Simulation summary

Ta2RuPtSn2 (I-42d)
functional: DFT (r2SCAN)
mean on-site force constant Φii of Ta: 220 N/m
mean on-site force constant Φii of Ru: 274 N/m
mean on-site force constant Φii of Pt: 233 N/m
mean on-site force constant Φii of Sn: 196 N/m

Ni2Co(PO4)2 (P2_1)
functional: r2SCAN+U
mean on-site force constant Φii of Ni: 192 N/m
mean on-site force constant Φii of Co: 167 N/m
mean on-site force constant Φii of P: 980 N/m
mean on-site force constant Φii of O: 340 N/m

Ca(VO)2(PO4)2 (Fdd2)
functional: r2SCAN+U
mean on-site force constant Φii of Ca: 93 N/m
mean on-site force constant Φii of V: 442 N/m
mean on-site force constant Φii of P: 992 N/m
mean on-site force constant Φii of O: 333 N/m

ordered Rb1.5K0.5S (P-4m2)
functional: r2SCAN+rVV10
mean on-site force constant Φii of Rb: 33 N/m
mean on-site force constant Φii of K: 26 N/m
mean on-site force constant Φii of S: 48 N/m